r²SCAN predicts that Ti<sub>3</sub>Pd<sub>4</sub>Zn<sub>4</sub> (C2/m, #12) has a volume of 15.3 Å³ per atom.
Boltzmann equation in r2SCAN+U gives Hg<sub>2</sub>Mn<sub>3</sub>O<sub>8</sub> (C2/m, #12) (remark: without scattering by spins) a ratio of maximum to minimum directional lattice thermal conductivity at room temperature from the Boltzmann transport equation with r2SCAN+U of 1.79, a smallest principal value of the r2SCAN+U lattice thermal conductivity tensor at room temperature of 3.98 W/(m·K) and an average lattice thermal conductivity at room temperature from the Boltzmann transport equation with r2SCAN+U of 5.30 W/(m·K).
a photodiode's simulation (drift-diffusion, with HSE06's gap and carriers and r2SCAN's spectrum) gives LiSrLaF<sub>6</sub> (P3, #143) (wavelength: 193, thickness: 1000, diameter: 30, bias: 2, gap: HSE06, bands: hse06) (remark: for evenly absorbed light, since the calculation absorbs none) a photodetector bandwidth of 0.65 GHz and a J<sub>sat</sub> of 566.7 A/cm².
r²SCAN predicts that the (110) surface of MgNi2Sb (Fm-3m) (no spin) has a surface energy σ of 0.85 J/m2.